First-principles data

r²SCAN on r²SCAN+rVV10 geometries gives a freestanding (111)-oriented HfO₂ thin film 5 cation layers thick, cut from the ferroelectric orthorhombic Pca2_1 phase (polar c axis, +1.5% in-plane biaxial strain, 1 OH⁻ on the P+ face and 1 H⁺ on the P− face per 46 Å²) (remark: not checked against measurements) a surface energy (mean of both faces, relative to the equally strained crystal and free H2O at 0 K) of 1.2 J/m², an energy relative to the bulk monoclinic (P21/c) phase without strain and free H2O at 0 K of 406.2 meV per cation, a bulk energy difference ΔE (equally strained parent crystal minus unstrained monoclinic P21/c) of 73.8 meV per cation and a ΔE per surface charge pair added by H₂O uptake, vs. the bare slab (negative if favorable) of -2.239 eV.